Simulation summary

Crystal, Symmetry, Case, Theory, Remark, Result
CsCl-type CdDy, -, -, DFT-r2SCAN, -, V/N 25.7 A^3/atom
AuPO4, "C2/c, no. 15", -, DFT-HSE06, -, heat of formation -1.35 eV atom⁻¹
ZrCl, "R-3m, no. 166", (0001)-oriented surface, r2SCAN+D4, -, work function 3.79 eV
CdMg3Se4, "P-43m, no. 215", As substitutional on Se, the study of a defect in HSE06 (with r2SCAN+rVV10's lattice and size correction), -, "donor ionisation energy E_C − E_D calculated with HSE06 2.20 eV; HSE06 defect acceptor level above the VBM 1.34 eV; min(E_T − E_V, E_C − E_T) for the deepest defect level in HSE06 1.34 eV"
AlGaSb2, "P-4m2, no. 115", (112)-oriented surface, RPBE, "on (112), O next to Al, H to Sb", "E_a(H2O(g) dissociative adsorption, RPBE) 0.10 eV; RPBE activation energy for H2O* dissociation 0.74 eV; transition-state energy E_TS for dissociative adsorption of H2O with the RPBE functional 0.10 eV; RPBE energy of H2O fragments coadsorbed on neighboring sites -0.81 eV"
SnLi2TeO6, "Pnn2, no. 34", (010)-oriented surface, DFT-r2SCAN, -, ionization potential (semilocal DFT) 8.09 eV; χ (semilocal DFT) 5.01 eV
Ruddlesden-Popper IrSr2O4, -, element: Ir, "r2SCAN, initial state alone", -, mean Ir 4f7/2 core-electron binding energy (CEBE) neglecting final-state effects 61.18 eV; range of initial-state Ir 4f7/2 binding energies across sites 0.00 eV
MnTi2Hf, "Immm, no. 71", -, DFT-r2SCAN, -, shear modulus μ 74 GPa; Young's modulus (Y) 188 GPa